Calculated properties

Formula  Space group  Functional  Result
RbIn2UBr6  R3  r²SCAN+U  valence-band separation E_v1 − E_v2 within the VBM spin channel 0.00 eV; energy separation between the spin-up and spin-down valence-band maxima 1.17 eV
C18H34MgN4O14  P-1  r²SCAN+rVV10  minimum H–O interatomic distance 0.98 angstrom; minimum N–H interatomic distance 1.02 angstrom; minimum H–C interatomic distance 1.08 angstrom; minimum C–O interatomic distance 1.26 angstrom; minimum N–C interatomic distance 1.33 angstrom; d_NN(C–C) 1.36 angstrom